{"formula": "MnW (010) surface", "sg": "Cmm2, no. 35", "case": "4.2 Å film", "xc": "r2SCAN meta-GGA", "remark": "doubtful", "E_vac − E_F [eV]": 4.78}